Compound & Space group & Method & Calculated band gap [eV] \\
\hline
CoCu3 & R-3m & HSE12s & 0.00 \\